Computed values

| formula | space group | system | theory | remark | result |
|---|---|---|---|---|---|
| monoclinic zirconium(IV) oxide | P21/c, No. 14 | gallium on the zirconium site, charge 0, spin 1/2, about C1 symmetry, nucleus: O with 3 Zr at 2.03 to 2.18 Å, 2.93 Å from the atom with the most spin | hybrid DFT (HSE06) | a lower, rearranged state exists | principal ¹⁷O hyperfine value (smallest in size) 0.17 MHz; principal ¹⁷O hyperfine value (middle in size) 0.47 MHz; principal ¹⁷O hyperfine value (largest in size) -12.8 MHz; core-polarization part of the isotropic ¹⁷O hyperfine coupling 3.58 MHz |
| Ge on W's site in amorphous W2C | - | mean over sites | RPBE on r²SCAN geometries | not checked against measurements; a learned potential made the glass | substitution energy (against bulk Ge and bulk W) 1.03 eV |
| Si2N2O | Cmc21 | Al on Si's site next to P on Si's site, charge +1, spin 1/2, about C1 symmetry | DD-PBE0 on HSE06 geometries | - | net spin on all the Al atoms 0.00 electrons; net spin on all the N atoms 0.95 electrons; net spin on all the O atoms 0.06 electrons; net spin on all the P atoms 0.00 electrons; net spin on all the Si atoms 0.00 electrons |
| the aqueous cleavage of the In-P bond of In(OH)2(H2O)-PH2 (a cluster model of InP) by acetic acid | - | 3 further explicit waters, etchant at 1 mol/L, a path on which the metal first binds the new group | PBE0-D3(BJ)/SMD//B3LYP-D4 | this method missed its lab check; includes the metal's uptake of water; the metal may hold too few waters | Gibbs energy of the third intermediate relative to the separated reactants (with the bond whole and a new group other than water on the metal, 25 °C) 1.5 kJ/mol; Gibbs energy of the fourth transition state relative to the separated reactants (In-O breaks, 25 °C) 9.8 kJ/mol; Gibbs energy of the fourth intermediate relative to the separated reactants (with the bond whole and a new group other than water on the metal, 25 °C) 2.8 kJ/mol; Gibbs energy of the fifth transition state relative to the separated reactants (In-P breaks, 25 °C) 9.6 kJ/mol; Gibbs energy of the product complex relative to the separated reactants (25 °C) -1.8 kJ/mol |
| aqueous etch step in which H2O, aided by the H2PO4⁻ ion, breaks the Si-O bond of the SiO2 model cluster Si(OSiH3)3-OH | - | plus 3 explicit H2O, etchant conc. 1 M, proceeding associatively | PBE0-D3(BJ)/SMD//B3LYP-D4 | this method missed its lab check | Gibbs energy of the reactant complex relative to the separated reactants (25 °C) 12.2 kJ/mol; Gibbs energy of the first transition state relative to the separated reactants (Si-O forms, 25 °C) 56.3 kJ/mol; Gibbs energy of the first intermediate relative to the separated reactants (adduct, 25 °C) 50.7 kJ/mol; Gibbs energy of the second transition state relative to the separated reactants (H transfer, 25 °C) 52.6 kJ/mol; Gibbs energy of the second intermediate relative to the separated reactants (adduct, 25 °C) 53.3 kJ/mol; Gibbs energy of the third intermediate relative to the separated reactants (adduct, 25 °C) 51.6 kJ/mol |
| added carbon atom in amorphous Ir45Ta55 | - | averaged over structural models, excluding tunneling | RPBE + harmonic transition-state theory on rescaled r²SCAN geometries and vibrations | not checked against measurements; for H in metallic glasses such barriers are mostly above the measured ones; a learned potential made the glass; may be off by several orders of magnitude | log10 of the diffusivity in m²/s (25 °C) -50.6; log10 of the diffusivity in m²/s (100 °C) -41.7; log10 of the diffusivity in m²/s (400 °C) -26.0 |
| V_O + Cl near the Al2SiO5/GaN(0001) interface | - | Al2SiO5/GaN interface #1 (Ga-polar, (0001)), 0.8 Å on the amorphous Al2SiO5 side | DFT (r2SCAN) | one site in one model; not checked against measurements | binding energy (positive if bound) relative to a free Cl atom (charge +1 before and after) 3.60 eV; binding energy (positive if bound) relative to a free Cl atom (Fermi level at the CBM of GaN) 3.43 eV |
| CuZn | Pm-3m, No. 221 | cleavage along the (110) plane, interlayer spacing 2.06 Å at the cut, mixed Cu/Zn termination on both faces | DFT (r2SCAN) | not checked against measurements | relaxed work of separation (both faces together, in the 1×1 cell) 2.67 J/m²; rigid work of separation (both faces together, unrelaxed) 2.72 J/m²; peak traction (in rigid separation) 19.3 GPa; opening at the peak traction 0.5 Å; rigid work of separation per broken bond 0.26 eV |
| one zirconium atom on an unsupported 1T-phase SnS2 monolayer with one sulfur vacancy on the upper side | - | - | rev-vdW-DF2 on r²SCAN+rVV10 geometries | the same calculation in r2SCAN+rVV10 missed its lab check; a lower state that displaces an atom of the sheet isn't counted | energy relative to an adatom on the pristine sheet (at its deepest site) -2.19 eV |
| vapor-phase conversion of Sn(C2H5)(CH3)3 and Zn(C2H5)2 into Sn(C2H5)2(CH3)2 and Zn(C2H5)(CH3) by exchange of ligands | - | - | PBE0-D3(BJ)//ωB97X-D3(BJ) | not checked against measurements | activation enthalpy at 298 K (from separated reactants, singlet path) 122.6 kJ/mol |
| rhodium monosilicide | Pnma, No. 62 | germanium interstitial | DFT (r2SCAN) | not checked against measurements; it pushes an atom of Si off its site | solution energy (against bulk Ge) 2.83 eV |
| [Pt(NH2OH)(H2O)3]2+ = [Pt(NH2OH)(OH)(H2O)2]+ + H+ (aqueous) | - | ligand, in any protonation state: hydroxylamine | ωB97M-V/SMD//B3LYP-D4 with no outer waters and a literature proton hydration energy | this method missed its lab check; the method's mean absolute error on like measurements is 4.1 log units | pKa at 25 °C -3.7; standard Gibbs energy of reaction at 25 °C -20.9 kJ/mol |
| B1 lead monoselenide | - | lithium on the lead site, at the chemical-potential limit giving the lowest formation energy, Δμ(Li) = -2.13 eV, Δμ(Pb) = -1.33 eV (elemental references) | r²SCAN+rVV10 with HSE06 band edges | not checked against measurements | formation energy with Fermi level at valence band top (charge -1) 0.28 eV; formation energy with Fermi level in mid gap -0.08 eV |
| α-cristobalite SiO2(101) with 4.9 single silanols per nm² | - | band of the Si-O stretch of OH bonded to Si (mixed with the bend of OH bonded to Si; motion of the slab's own bonds; the lower in wavenumber of 2 such; 2 modes per cell) at the reacting site after the step O-H* + HfCp2Me2 → O-Hf(C5H5)2Me* + CH4, 1.6 nm² cell | rev-vdW-DF2 | not checked against measurements; the product may have lower forms | infrared intensity (per cell, field normal to the surface) 14 km/mol |
| interstitial H near the interface of Al2O3 on In-terminated InAs(001) | - | 1.0 Å into the InAs from interface 2, the lower cation-terminated (001) face of InAs against Al2O3, bonded to 1 O at charge +1, bonded to 1 In at charge -1, Fermi level at the VBM of InAs, against H2 molecules | HISS | one site in one model; not converged with the cell's size; its depth differs with its charge; not checked against measurements | formation energy (charge -1) 1.67 eV |
| indium gallium zinc oxide | P2/m, No. 10 | rhodium on the gallium site, Ga and Zn ordered in rows, charge -1, spin 1/2, about Cs symmetry, nucleus: Ga with 5 O at 1.87 to 2.15 Å, 5.51 Å from the atom with the most spin | r²SCAN on HSE06 geometries | - | quadrupole coupling eQVzz/h of ⁶⁹Ga 7.28 MHz; net spin on the atom (in its Voronoi cell) 0.001 electrons |
| the first intermediate in the aqueous cleavage of the Si-Ge bond of SiH-Ge at a corner of a ten-atom cage cut from silicon and capped with H, as on a (111) face, with Si elsewhere (a cluster model of SiGe) by water | - | 3 further explicit waters, in pure water, associative path; at this point: adduct | ωB97M-V/SMD//B3LYP-D4 | - | Si-Ge Wiberg bond order (bond to the leaving group) 0.39; intrinsic atomic orbital charge on the central Si 0.55 e; intrinsic atomic orbital charge on the leaving Ge -0.27 e; Si-O Wiberg bond order (new bond) 0.51 |
| monoclinic HfO2 (-111) surface after fluorination (18.3 × 10¹⁴ F atoms/cm²) | - | As atom (bonded to 3 H, and to Hf of the surface) of intact adsorbed AsH3, adsorbate coverage of 0.76 per nm² | r²SCAN+rVV10 | the surface is metastable, as it has a lower form; a bond of the surface opens | bond length As-H 1.50 Å; bond length As-Hf (to the surface) 3.07 Å; height above the adsorbate-free surface's top heavy atom 0.8 Å |
| one Sr atom on a free-standing trigonal-prismatic (1H) MoSe2 monolayer missing one Se atom from its upper face | - | - | RPBE on r²SCAN+rVV10 geometries | not checked against measurements; assumes that the spin changes freely | barrier to pass through the sheet from where it lands (from above) 6.70 eV; barrier to pass through the sheet from where it lands (from below) 5.11 eV |
| α-In2Se3-type In2S2Se QL, atomic order S-In-Se-In-S (bottom first) | - | in a form that is polar, but stacked as AbBaC, on the polar form's lattice | r²SCAN+rVV10 | not checked against measurements | energy relative to the polar form 3.25 meV per 5-atom cell |
| iridium monosilicide | Pnma, No. 62 | In impurity, Δμ_i ≤ 0 and vacancy E_f ≥ 0 as the only bounds on the rich limits, no limits from other compounds | RPBE on r²SCAN geometries | not checked against measurements | equilibrium activation energy of diffusion as an interstitial, from its most stable site (Ir-rich) 4.12 eV; equilibrium activation energy of diffusion as an interstitial, from its most stable site (Si-rich) 4.27 eV |
| Cl-doped anatase TiO2 (I41/amd) with 1.56% of the O sites substituted (9.1×10²⁰ cm⁻³) | - | periodic array of neutral dopants, undoped r2SCAN lattice, site symmetry m, no SOC | LAK on r²SCAN geometries | not checked against measurements; another form is close in energy, and other methods may prefer it | shift on doping of the lowest level into which the valence band edge splits -0.098 eV; spectral weight of the lowest level into which the valence band edge splits 22 %; shift on doping of the second-lowest level into which the valence band edge splits -0.026 eV; spectral weight of the second-lowest level into which the valence band edge splits 65 % |
| wurtzite aluminium nitride | P63mc, No. 186 | defect pair of hafnium on the aluminum site and the aluminum vacancy, charge +1, spin 3/2, about Cs symmetry, nucleus: Hf with 4 N at 1.96 to 2.07 Å, part of the defect, 4.47 Å from the atom with the most spin | PBEsol on HSE06 geometries | the ground state is unsure | net spin on the atom (in its Voronoi cell) 0.002 electrons |
| Mo(CO)6 adsorbed on Si-terminated tetragonal MoSi2(112) precovered with 4.8 CH3 per nm² | - | 1.65 nm² cell | rev-vdW-DF2 | - | net Bader charge on the adsorbate -0.03 e; work function change on adsorption 0.00 eV; highest harmonic wavenumber of the adsorbate 2099 cm-1 |
| In on Ir's site in amorphous Ir45Ta55 | - | mean over sites | DFT (r2SCAN) | a learned potential made the glass | Bader charge of In 0.16 e; Bader volume of In 16.0 Å³; magnetic moment of In 0 μB; distance from In to its nearest atom 2.63 Å |
| interstitial oxygen in amorphous indium gallium zinc oxide (In:Ga:Zn = 1:2:1) | - | at a site where it rests at charge 0 as a peroxide ion, with O bonded to In at 2.11 Å, In at 2.21 Å, and O bonded to Zn at 2.03 Å, Zn at 2.21 Å, In at 2.25 Å | HSE06 (relaxed in HSE06) | a learned potential made the glass; not checked against measurements, and a related check on crystals missed; one site in one model | effective correlation energy U -1.28 eV |
| a shorted capacitor of polar (Pca21) Hf0.5Zr0.5O2 (001) between Mo(110) electrodes | - | 8 cation planes thick, ordered alloy, bcc Mo strained to fit the film, abrupt single-domain model, polarization counted from cubic fluorite, with Ru in place of the metal of the electrode's first plane at its top interface, at the top electrode | r²SCAN+rVV10 | this method missed its lab check; an electrode reconstructed; includes any change in the interface's bonding | change in the electron barrier on polarization switching (pointing away from the electrode minus toward it) -0.71 eV; effective screening length -0.055 Å |
| amorphous GaZnO_x (Ga/Zn = 5/1) | - | O atom (bonded to 2 Ga and 1 Zn; to 3 Ga without the defect; 3.43 Å from the defect) at interstitial H (charge -1; as a hydroxyl; nearest metals Ga at 2.4 Å, Zn at 2.5 Å, Zn at 2.5 Å, Ga at 2.6 Å and Ga at 2.7 Å) | HSE06 on r²SCAN geometries | such values missed their lab check; a learned potential made the glass; metals trap two of the electrons; includes a lasting rearrangement of the glass; the sign means little, as η is near 1 | quadrupole coupling C_Q of ¹⁷O 3.00 MHz |
| Si substituting for Ti at the Σ3 (112)[1-10] symmetric tilt grain boundary in rock-salt TiN | - | one solute atom per 0.88 nm² | RPBE | not checked against measurements | segregation energy from a substitutional site in bulk TiN (negative if bound) (most stable site) -0.88 eV |
| amorphous mixed oxide of indium, gallium and zinc in the atomic proportions 2:3:1 | - | O atom (bonded to 1 In and 2 Ga; 3.84 Å from the defect) at an O vacancy (charge 0; the missing O was bonded to 3 In; nearest metals In at 1.4 Å, In at 2.1 Å, In at 2.2 Å, Ga at 3.1 Å and Zn at 3.3 Å) | HSE06 on r²SCAN geometries | such values missed their lab check; a learned potential made the glass; the sign means little, as η is near 1 | quadrupole coupling C_Q of ¹⁷O 5.49 MHz |
| 4H-carborundum | - | defect pair of antisite carbon on the silicon sublattice and fluorine on the carbon site, hk pair with h on the Si sublattice and k on the C sublattice, net magnetic moment 1 μB when the charge is 0 and 0 μB when it is -1 | DD-r²SCAN | from an extrapolated curve; such barriers missed their lab check, and real ones can be far lower | classical capture barrier from the configuration-coordinate curves (hole capture at charge -1) 1.43 eV |
| cubic gallium monoarsenide | - | defect pair of silicon on the gallium site and the arsenic vacancy, charge +1, spin 1/2, about Cs symmetry, nucleus: As with 1 Si at 2.39 Å and 3 Ga at 2.49 Å, 2.39 Å from the atom with the most spin | hybrid DFT (HSE06) | this charge is never the stable one | quadrupole coupling eQVzz/h of ⁷⁵As 61.8 MHz; field-gradient asymmetry η 0.31; net spin on the atom (in its Voronoi cell) 0.046 electrons; net s spin on the atom (in its PAW sphere) 0.002 electrons; net p spin on the atom (in its PAW sphere) 0.021 electrons; net d spin on the atom (in its PAW sphere) 0.002 electrons |